Simulation summary

Li2CdI4 (P-42m), +2.4% biaxial strain in the (001) plane, other dimensions held by r²SCAN → wavenumber of the lowest-lying optical phonon at the Brillouin zone centre (negative if imaginary) 40.27 1/cm, orientationally averaged electronic relative permittivity ε_r,∞ 3.326, polarization-averaged long-wavelength refractive index 1.824, birefringence Δn (n_e − n_o) 0.009
In3GaAlP5 (R3m), on the lattice of In3GaAlAs5 by PBEsol → wavenumber of the lowest-lying optical phonon at the Brillouin zone centre (negative if imaginary) 43.35 1/cm